CuGa4AlTe8 [P-42m], -1.5% uniaxial strain along [001] by PET-OMat-S (machine-learned potential) → energy relative to the unstrained cell 0.673 meV/atom, uniaxial stress, positive in tension -0.488 GPa
Mg3Hg2SeTe4 [R3m, #160], (0001) in-plane biaxial strain of +2% by MACE-MPA-0+D3(BJ) (machine-learned potential) → energy relative to the unstrained cell 5.908 meV/atom, mean in-plane stress, positive in tension 1.408 GPa
SnGe [C2/m], +1.6% biaxial strain in the (001) plane by GFN1-xTB (tight binding) → energy relative to the unstrained cell 4.247 meV/atom, mean in-plane stress, positive in tension 1.459 GPa
In2SnGeGa2Se6 [Amm2, #38], (001) in-plane biaxial strain of +2.25%, no out-of-plane cell relaxation by CHGNet 0.3.0 (machine-learned potential) → energy relative to the unstrained cell 7.806 meV/atom, mean in-plane stress, positive in tension 2.116 GPa
AgAl4 [R-3m, #166], under uniaxial strain of -1.2% in the [1-100] direction by EAM (force field) → energy relative to the unstrained cell 0.650 meV/atom, uniaxial stress, positive in tension -1.072 GPa
TaV2C2 [R-3m, #166], (11-20) in-plane biaxial strain of +0.8% by PET-MAD-S 1.6 (machine-learned potential) → energy relative to the unstrained cell 2.426 meV/atom, mean in-plane stress, positive in tension 4.260 GPa
Ni3O4 [Cmmm, #65], (001) in-plane biaxial strain of -1.5% by PET-OMAD-S (machine-learned potential) → energy relative to the unstrained cell 3.133 meV/atom, mean in-plane stress, positive in tension -3.653 GPa
Zr2NiS4 [Cm, #8], under uniaxial strain of -3% in the [010] direction by r2SCAN meta-GGA → energy relative to the unstrained cell 8.937 meV/atom, uniaxial stress, positive in tension -4.860 GPa
RhAg3Cu4 [P2/m], +0.8% biaxial strain in the (001) plane by PET-OMAD-S (machine-learned potential) → energy relative to the unstrained cell 1.408 meV/atom, mean in-plane stress, positive in tension 2.017 GPa
YSc2In2N5 [R3m, #160], ε = +2.25% along [0001], all other strain components zero by PET-OMAD-S (machine-learned potential) → energy relative to the unstrained cell 6.265 meV/atom, uniaxial stress, positive in tension 7.181 GPa
ordered In0.4Ga0.6N [R3m, #160], under uniaxial strain of +1% in the [11-20] direction by r2SCAN meta-GGA → energy relative to the unstrained cell 0.803 meV/atom, uniaxial stress, positive in tension 2.053 GPa
Si2CN4 [Aea2, #41], ε = +1% along [010], all other strain components zero by r2SCAN meta-GGA → energy relative to the unstrained cell 1.968 meV/atom, uniaxial stress, positive in tension 4.765 GPa
cobalt monoboride (CoB) [Pnma, #62], +4.5% shear, axes [100] and [010] by r2SCAN meta-GGA → energy relative to the unstrained cell 8.441 meV/atom, shear stress 7.969 GPa
Zr3Rh2PdAlIn2 [Amm2], +2% biaxial strain in the (001) plane, other dimensions held by PET-OMAD-S (machine-learned potential) → energy relative to the unstrained cell 11.86 meV/atom, mean in-plane stress, positive in tension 4.973 GPa
plattnerite (lead dioxide), (110) in-plane biaxial strain of +1%, no out-of-plane cell relaxation by GGA-PBEsol → energy relative to the unstrained cell 3.107 meV/atom, mean in-plane stress, positive in tension 3.562 GPa
TaW4Cr4 [I4/mmm, #139], (001) in-plane biaxial strain of -2% by MACE-MPA-0 (machine-learned potential) → energy relative to the unstrained cell 18.88 meV/atom, mean in-plane stress, positive in tension -10.61 GPa
MoCo3Si4 [R3, #146], (0001) in-plane biaxial strain of -1% by GFN1-xTB (tight binding) → energy relative to the unstrained cell 1.486 meV/atom, mean in-plane stress, positive in tension -1.779 GPa
Ruddlesden–Popper Sr3V2O7, under uniaxial strain of +3.6% in the [100] direction by CHGNet 0.3.0 (machine-learned potential) → energy relative to the unstrained cell 4.467 meV/atom, uniaxial stress, positive in tension 3.146 GPa
CsSrCO3F [P-6m2, #187], (11-20) in-plane biaxial strain of -1% by r2SCAN meta-GGA → energy relative to the unstrained cell 1.306 meV/atom, mean in-plane stress, positive in tension -0.976 GPa
FePd6Ni2 [Fmmm, #69], (001) in-plane biaxial strain of -1.2% by PET-OMat-S (machine-learned potential) → energy relative to the unstrained cell 2.409 meV/atom, mean in-plane stress, positive in tension -2.417 GPa
KAgO2 [Pmmm, #47], (001) in-plane biaxial strain of -3%, no out-of-plane cell relaxation by r2SCAN meta-GGA → energy relative to the unstrained cell 15.79 meV/atom, mean in-plane stress, positive in tension -5.388 GPa
MoAu4 [C2/m], +2% biaxial strain in the (010) plane, other dimensions held by GGA-PBEsol (remark: doubtful) → energy relative to the unstrained cell 14.26 meV/atom
Pt7Pb [Fm-3m, #225], (110) in-plane biaxial strain of +2%, no out-of-plane cell relaxation by r2SCAN meta-GGA (remark: doubtful) → energy relative to the unstrained cell 18.37 meV/atom
NiAl2 [C2/m, #12], (100) in-plane biaxial strain of -0.75% by PET-MAD-S 1.6 (machine-learned potential) → energy relative to the unstrained cell 1.101 meV/atom, mean in-plane stress, positive in tension -1.828 GPa